Relaxed structures from a DFT study of the gas-phase abstraction Hf(CH3O)4 + F → Hf(CH3O)3(HCHO) + HF

They can include metastable forms and fragments. Learned potentials proposed many of the starting structures.

The reactants' complex (4 C, 1 F, 12 H, 1 Hf and 4 O atoms, doublet), relaxed in ωB97X-D3(BJ):
22
pbc="F F F"
Hf -0.033 0.146 0.553
C 1.517 -1.751 -1.442
H 1.195 -2.602 -0.814
H 2.616 -1.8 -1.545
H 1.077 -1.881 -2.448
O 1.13 -0.523 -0.887
C -2.725 1.601 -0.632
H -2.255 2.431 -1.189
H -3.444 2.033 0.086
H -3.291 0.981 -1.35
O -1.766 0.837 0.033
C 2.029 2.459 -0.609
H 2.352 2.532 0.451
H 2.277 3.369 -1.179
H 2.559 1.565 -0.999
O 0.687 2.174 -0.612
C -0.992 -2.579 2.154
H -0.697 -2.555 3.218
H -0.639 -3.533 1.723
H -2.096 -2.565 2.102
O -0.448 -1.496 1.467
F 0.947 1.157 1.918
